Ca$_{2}$LaYIr$_{2}$Zn$_{2}$ in C2, monoclinic
functional: SevenNet-l3i5 (machine-learned potential)
bulk modulus: 62 GPa

In3Ga2As2Sb3 in I-4m2
functional: SevenNet-0 (machine-learned potential)
bulk modulus: 40 GPa

LaYAgAl in P4mm, tetragonal
functional: GGA-PBEsol
bulk modulus: 62 GPa

Sr$_{2}$Mn$_{4}$Si$_{3}$Ge in Amm2, orthorhombic
functional: GGA-PBEsol
bulk modulus: 81 GPa

Na$_{2}$Cd$_{2}$AsP in P$\bar{4}$m2, tetragonal
functional: PET-MAD-S 1.6 (machine-learned potential)
bulk modulus: 46 GPa

TaNb$_{2}$As in I$\bar{4}$, tetragonal
functional: GGA-PBEsol
bulk modulus: 206 GPa

MgHg$_{3}$SeTe$_{3}$ in R3m, rhombohedral
functional: PET-OMAD-S (machine-learned potential)
bulk modulus: 41 GPa

Bi$_{7}$SbP$_{6}$Se$_{2}$ in Cm, monoclinic
functional: PET-OMat-S (machine-learned potential)
bulk modulus: 39 GPa

Mg$_{4}$Hf$_{4}$SbAs$_{3}$ in Amm2, orthorhombic
functional: PET-OMat-S (machine-learned potential)
bulk modulus: 69 GPa

Ga$_{4}$AlPSb$_{4}$ in R3m, rhombohedral
functional: GGA-PBEsol
bulk modulus: 56 GPa

Fe3Co in P4/nmm
functional: GGA-PBEsol
bulk modulus: 204 GPa

CrW$_{5}$Pt$_{2}$ in P$\bar{4}$m2, tetragonal
functional: SevenNet-0 (machine-learned potential)
bulk modulus: 309 GPa

Cr3WMo2C6 in P3m1
functional: PET-OMat-S (machine-learned potential)
bulk modulus: 349 GPa

CdHgZn$_{2}$Se$_{4}$ in Pm, monoclinic
functional: r²SCAN
bulk modulus: 57 GPa

PdNi$_{2}$Sn in P4/mmm, tetragonal
functional: HSE
bulk modulus: 174 GPa

BaInP in Pnma
functional: GGA-PBEsol
bulk modulus: 43 GPa

NaLiMnI4 in I-4
functional: GGA-PBEsol
bulk modulus: 6 GPa

BaSrTiSnO$_{6}$ in F$\bar{4}$3m, cubic
functional: WC
bulk modulus: 168 GPa

Y$_{3}$In$_{3}$SeS$_{5}$ in Cm, monoclinic
functional: r²SCAN
remark: doubtful: this method may have relaxed the cell to another structure than the given one
bulk modulus: 21 GPa

V$_{5}$Al$_{4}$ in I4/mmm, tetragonal
functional: GGA-PBEsol
bulk modulus: 150 GPa

FeCo$_{4}$Pd$_{2}$Pt$_{3}$ in Pmm2, orthorhombic
functional: EAM (force field)
bulk modulus: 219 GPa

Mg$_{2}$Cd$_{3}$S$_{3}$Se$_{2}$ in R3m, rhombohedral
functional: GGA-PBEsol
bulk modulus: 55 GPa

Mg$_{2}$CdHgTe$_{2}$Se$_{2}$ in P1, triclinic
functional: GGA-PBEsol
bulk modulus: 43 GPa

Ta3C2 in R-3c
functional: PET-OMat-S (machine-learned potential)
bulk modulus: 274 GPa